| compound | case | theory | remark | result |
|---|---|---|---|---|
| amorphous HfO2 with 6.7 OH per nm² | GaCl3 adsorbed on a full inhibitor layer of (dimethylamino)trimethylsilane (bound by SiMe3(NMe2) + H* → SiC3H9* + C2H7N; 2.5 per nm²), 1.19 nm² cell | optB88-vdW//r2SCAN+rVV10 | not checked against measurements; one patch of a glass that a learned potential made | adsorption energy of the intact molecule, negative when bound -1.82 eV |
| hexagonal La2O3(0001) surface with a hydroxyl density of 10.0 OH/nm² | reaction Hf(NMe2)4 → Hf(NMe2)3* + NMe2* (Hf(NMe2)4 = tetrakis(dimethylamido)hafnium), supercell area 1.20 nm², p_gas = 10 Pa | transition-state theory on optB88-vdW//r2SCAN+rVV10 | r2SCAN+rVV10 missed its lab check on sticking probabilities; a lower path may exist; includes a rearrangement of the surface; the product can fall back, so it assumes a further step that takes 1 s; the slab has a lower form; the surface has many forms, and lower ones may exist; with estimated vibrations | base-10 logarithm of the per-site net rate in s⁻¹ at 150 °C, assuming no competing reactions -3.5; base-10 logarithm of the per-site net rate in s⁻¹ at 250 °C, assuming no competing reactions -6.7; base-10 logarithm of the per-site net rate in s⁻¹ at 350 °C, assuming no competing reactions -9.0; base-10 logarithm of the per-site net rate in s⁻¹ at 450 °C, assuming no competing reactions -10.7 |
| W(110) + (2×1)-O(3-fold hollow) at θ = 1/2 | reaction MoO2Cl2 → MoO2Cl* + Cl* at a full inhibitor layer of (dimethylamino)trimethylsilane (bound by SiMe3(NMe2) → SiC3H9* + C2H6N*; 1.2 per nm²), supercell area 1.70 nm², p_gas = 10 Pa | transition-state theory on optB88-vdW//r2SCAN+rVV10 | not checked against measurements; an unconfirmed saddle; with estimated vibrations | activation energy of the reaction from the adsorbed state, from the local Arrhenius slope at 400 °C 0.23 eV; log k (base 10, k in s⁻¹) for the surface reaction from the adsorbed state at 400 °C 11.5; log10(k_rev/s⁻¹) at 400 °C 10.4; log10(forward TOF / s⁻¹) at 400 °C, without the back reaction 4.2 |
| TiN(100) (clean surface) | reaction [C3H4F3S]* + MoCl5 → Cl* + [C3H4F3S]MoCl4 at a full inhibitor layer of CF3C2H4SH (bound by CF3C2H4SH → C3H4SF3* + ½ H2; 5.6 per nm²), less one molecule per cell,, supercell area 1.78 nm², p_gas = 10 Pa | transition-state theory on optB88-vdW//r2SCAN+rVV10 | not checked against measurements; in the adsorbed product the ligand only bridges to the surface; other bonds change too; with estimated vibrations | k_B T² d ln k_des/dT for the gaseous product at 400 °C 1.24 eV; log10 k in s⁻¹ for the product desorption step at 400 °C 12.0 |
| bare cubic TaN(100), distorted | HfCl4 adsorbed on a full inhibitor layer of pyridine (bound by pyridine → C5H4N* + ½ H2; 5.2 per nm²), less one molecule per cell,, 1.54 nm² cell | r2SCAN+rVV10 | the ideal slab's distortion is peculiar to this cell | shortest chlorine–tantalum distance, from the molecule to the surface 2.53 Å; shortest Hf–C distance between the molecule and an inhibitor (Hf in the molecule, C in the inhibitor) 2.20 Å; height of the precursor Hf atom above the topmost heavy atom of the undisturbed layer -0.4 Å; adsorbate net charge from Bader analysis -0.44 e |
| a-SiO2 with a surface OH coverage of 4.1 per nm² | bis(N,N'-diisopropylacetamidinato)cobalt adsorbed on a full inhibitor layer of (dimethylamino)trimethylsilane (bound by SiMe3(NMe2) + H* → SiC3H9* + C2H7N; 2.8 per nm²), supercell area 1.45 nm², p_gas = 10 Pa | transition-state theory on optB88-vdW//r2SCAN+rVV10 | not checked against measurements; one patch of a glass that a learned potential made; the slab has a lower form; with estimated vibrations | log10 θ_mol,eq (fractional, non-reactive) at 250 °C -5.6 |
| β-Si3N4(0001) with 6.0 OH and 6.0 NH per nm², carrying the product of O-H* + Ru(PhEt)(Et-chd) → O-Ru(PhEt)(Et-chd·H)* | H2 adsorbed, supercell area 1.50 nm², p_gas = 10 Pa | transition-state theory on optB88-vdW//r2SCAN+rVV10 | not checked against measurements; the slab has a lower form | log10 θ_mol,eq (fractional, non-reactive) at 250 °C -7.2 |
| bare Cu(111) versus aminated monoclinic HfO2(001), with 3.8 bridging NH2 and 3.8 bridging OH per nm² | initial uptake of HfCl4 with no inhibitor, precursor pressure at the surface 10 Pa | transition-state theory on rev-vdW-DF2//r2SCAN+rVV10 (no better than guessing on published processes) | this method missed its lab check on sticking probabilities; first steps on ideal surfaces, not a film's selectivity; the limits are for a further step that takes 1 s or no time; the slab has a lower form; this approach missed its lab check on selectivity; uptake on nitrided HfO2 may be too high | lower limit of log10 of the uptake rate on Cu(111) over that on nitrided HfO2 (150 °C) -8.8; lower limit of log10 of the uptake rate on Cu(111) over that on nitrided HfO2 (250 °C) -10.2; lower limit of log10 of the uptake rate on Cu(111) over that on nitrided HfO2 (350 °C) -11.1; upper limit of log10 of the uptake rate on Cu(111) over that on nitrided HfO2 (150 °C) 0.0; upper limit of log10 of the uptake rate on Cu(111) over that on nitrided HfO2 (250 °C) 0.0; upper limit of log10 of the uptake rate on Cu(111) over that on nitrided HfO2 (350 °C) -0.1 |
| H-capped germanium (100)-(2×1) surface, one H on each atom of the dimers | reaction Ge-H* + aniline → Ge-NHPh* + H2, cell footprint 1.28 nm² | r2SCAN+rVV10 | - | H-H separation at the saddle point (bond formed in the reaction) 1.11 Å; N–Ge separation at the saddle point for the bond that forms 2.09 Å; d_TS(Ge–H) of the bond cleaved in the reaction 2.05 Å; d_TS(N–H) of the bond cleaved in the reaction 1.23 Å; lower bound on ν_imag of the transition state 1417 1/cm |
| H/Si0.5Ge0.5(100)-(2×1) (two H per dimer, one on each atom) | reaction Ge-H* + SiH3Cl → Ge-Cl* + SiH4, supercell area 1.22 nm², p_gas = 10 Pa | transition-state theory on rev-vdW-DF2//r2SCAN+rVV10 | this method missed its lab check on sticking probabilities; one random arrangement of the alloy | activation energy of the reaction from the adsorbed state, from the local Arrhenius slope at 250 °C 1.39 eV; log k (base 10, k in s⁻¹) for the surface reaction from the adsorbed state at 250 °C -1.0; log10(k_rev/s⁻¹) at 250 °C -0.6; lg of the reactive collision probability at the surface at 250 °C -14.7 |
| a-Al2O3 with a surface OH coverage of 7.2 per nm² | reaction O-H* + SiCl4 → O-SiCl3* + HCl, supercell area 1.11 nm², p_gas = 10 Pa | transition-state theory on rev-vdW-DF2//r2SCAN+rVV10 | this method missed its lab check on sticking probabilities; a lower path may exist; an adduct forms first, over the path's highest saddle; includes a surface proton's move; one patch of a glass that a learned potential made; other bonds change too; the slab has a lower form | log k (base 10, k in s⁻¹) for the surface reaction from the adsorbed state at 250 °C 11.2 |
| amorphous Ta2O5 at an OH density of 4.7 per nm² with adsorbed Ru(chd)(CO)2*, formed by loss of CO from Ru(chd)(CO)3 | reaction Ru(chd)(CO)2* + H2 → Ru(chd)(CO)(H2)* + CO, cell footprint 1.27 nm² | r2SCAN+rVV10 | one patch of a glass that a learned potential made; the precursor's own reaction is doubtful; the slab has a lower form | bond distance of the new Ru-H bond in the final state 1.70 Å |
| clean molybdenum (110) surface | MoF6 adsorbed on a full inhibitor layer of butanethiol (bound by BuSH → C4H9S* + ½ H2; 5.9 per nm²), cell footprint 1.54 nm² | transition-state theory on r2SCAN+rVV10 | not checked against measurements; each molecule is taken to wait as the bound ion; the adsorbed precursor is ionized, so this holds only at about one per cell; with estimated vibrations | molecular desorption activation energy from the local Arrhenius slope at 400 °C 1.40 eV; lg(A/s⁻¹) for desorption of the undissociated molecule, T = 400 °C 15.3; log10[k_des,mol (s⁻¹)] at 250 °C 1.8; log10[k_des,mol (s⁻¹)] at 400 °C 4.8; log10[k_des,mol (s⁻¹)] at 550 °C 6.7 |
| bare Ru(0001) | tricarbonyl(trimethylenemethane)ruthenium adsorbed on a full inhibitor layer of 1,3-diisopropylimidazol-2-ylidene (bound by IiPr → C9H15N2* + ½ H2; 1.9 per nm²), less one molecule per cell,, 1.57 nm² cell, gas at 10 Pa | transition-state theory on r2SCAN+rVV10 | not checked against measurements; with estimated vibrations | log10 θ_mol,eq (fractional, non-reactive) at 250 °C 0.0 |
| Cu2O(100) with 5.6 bridging OH per nm² (a model of copper's native oxide), carrying the product of Ru(cymene)(chd) → C16H21Ru* + H* (by C-H scission, and then H2O leaves to the gas, taking the surface's OH with it) | reaction Ru(cymene)(C6H7)* + H2 → Ru(C6H7)(H2)* + cymene (with the co-reactant's H-H bond parted), supercell area 1.43 nm², p_gas = 10 Pa | transition-state theory on r2SCAN+rVV10 | not checked against measurements; a lower path may exist; crowded by its periodic images; from a constrained structure, not a true saddle; the precursor's own reaction is doubtful; with estimated vibrations | activation energy of the reaction from the adsorbed state, from the local Arrhenius slope at 250 °C 1.63 eV; log10 of the frequency factor for reaction of the adsorbed molecule in s⁻¹ at 250 °C 12.5; log k (base 10, k in s⁻¹) for the surface reaction from the adsorbed state at 250 °C -3.3 |
| a-TiO2 with a surface OH coverage of 4.1 per nm² | reaction Ru(acac)2(CO)2 → Ru(acac)2(CO)* + CO (Ru(acac)2(CO)2 = bis(acetylacetonato)dicarbonylruthenium), cell footprint 1.46 nm² | HSE06-D3(BJ)//r2SCAN+rVV10 | r2SCAN+rVV10 missed its lab check on barriers; a lower, reacted state exists; one patch of a glass that a learned potential made | activation energy from the adsorbed state 1.40 eV |
| amorphous WO3 with 4.1 × 10¹⁴ OH/cm² (model of W native oxide) | reaction O-[C5H13O2Si]* + HfCl4 → O-HfCl3* + [C5H13O2Si]Cl at a full inhibitor layer of trimethoxy(propyl)silane (bound by Si(nPr)(OMe)3 + H* → SiC5H13O2* + CH4O; 2.0 per nm²), cell footprint 1.46 nm² | HSE06-D3(BJ)//r2SCAN+rVV10 | not checked against measurements; from a constrained structure, not a true saddle; one patch of a glass that a learned potential made | transition-state energy referenced to the reactants at infinite separation 1.46 eV; activation energy from the adsorbed state 2.44 eV |
| clean copper (111) surface | pentakis(dimethylamido)tantalum adsorbed on a full inhibitor layer of aniline (bound by aniline → C6H6N* + ½ H2; 5.4 per nm²), supercell area 1.48 nm², p_gas = 10 Pa | transition-state theory on rev-vdW-DF2//r2SCAN+rVV10 | not checked against measurements; with estimated vibrations | log10 θ_mol,eq (fractional, non-reactive) at 250 °C -11.2 |
| amorphous MoO3 slab with a surface OH density of 4.1 per nm², modeling the native oxide on molybdenum | reaction [C5H5N]* + Ru(tmm)(CO)3 → [C5H5N]Ru(tmm)(CO)2* + CO (Ru(tmm)(CO)3 = tricarbonyl(trimethylenemethane)ruthenium) at a full inhibitor layer of pyridine (bound by pyridine → C5H4N* + H*; 2.0 per nm²), supercell area 1.46 nm², p_gas = 10 Pa | transition-state theory on HSE06-D3(BJ)//r2SCAN+rVV10 | not checked against measurements; a structure isn't fully relaxed; from a constrained structure, not a true saddle; one patch of a glass that a learned potential made; with estimated vibrations | log k (base 10, k in s⁻¹) for the surface reaction from the adsorbed state at 250 °C -9.9 |
| wurtzite CoO(0001) with 5.7 bridging OH per nm² (a model of native cobalt oxide) | reaction Si(nPr)(OMe)3 → Si(nPr)(OMe)2* + OMe* (Si(nPr)(OMe)3 = trimethoxy(propyl)silane), cell footprint 1.40 nm² | r2SCAN+rVV10 | - | Si–O separation at the saddle point for the bond that forms 1.66 Å; O–Co separation at the saddle point for the bond that forms 2.25 Å; d_TS(Si–O) of the bond cleaved in the reaction 2.28 Å; lower bound on ν_imag of the transition state 125 1/cm |
| Si(100)-(2×1), with one H on each dimer atom, carrying the product of Si-H* + MoO2Cl2 → Si-MoO2Cl* + HCl (with one of its O inserted into a bond of the surface) | reaction MoOCl(μ-O)* + H2 → MoHO(μ-O)* + HCl, cell footprint 1.18 nm² | HSE06-D3(BJ)//r2SCAN+rVV10 | not checked against measurements; a structure isn't fully relaxed; the precursor's own reaction is doubtful | E(adsorbed products) − E(separated reactants) 0.88 eV; ΔE, separated reactants → separated products 1.43 eV |
| hydroxylated m-ZrO2(-111), bridging OH coverage 4.5 nm⁻² | reaction Si(nPr)(OMe)3 → Si(nPr)(OMe)2* + OMe* (with one of the surface's OH pulled off it and onto the Si; Si(nPr)(OMe)3 = trimethoxy(propyl)silane), cell footprint 1.33 nm² | rev-vdW-DF2//r2SCAN+rVV10 | not checked against measurements | E(adsorbed products) − E(separated reactants) -1.50 eV |
| non-crystalline RuO2 skin on Ru(0001) carrying 3.8 OH groups per nm² (native oxide of ruthenium, modelled) | reaction C4H9S* → C4H8 + S* + H* at a full inhibitor layer of butanethiol (bound by BuSH + OH* → C4H9S* + H2O; 3.8 per nm²), cell footprint 1.57 nm² | RPBE//r2SCAN+rVV10 | r2SCAN+rVV10 missed its lab check on layers' densities and losses; its electronic state is in doubt; one patch of a glass that a learned potential made | kinetic barrier 1.86 eV; ΔE_rxn to the adsorbed products 0.94 eV; energy change of reaction, with the gaseous product released from the surface 0.58 eV; desorption energy of the gaseous by-product -0.36 eV |
| hydroxylated (0001) surface of wurtzite ZnO with 5.6 bridging OH groups per nm² | reaction O-H* + Hf(NMe2)4 → O-Hf(NMe2)3* + HNMe2 (Hf(NMe2)4 = tetrakis(dimethylamido)hafnium) at a full inhibitor layer of aniline (bound by aniline + OH* → C6H6N* + H2O; 4.9 per nm²), cell footprint 1.44 nm² | r2SCAN+rVV10 | not checked against measurements; from a constrained structure, not a true saddle; the polar slab has an unscreened field | transition-state energy referenced to the reactants at infinite separation 5.80 eV; activation energy from the adsorbed state 6.49 eV; transition-state destabilization by the inhibitor (positive if raised), inhibited minus uninhibited surface at their respective best sites 8.82 eV |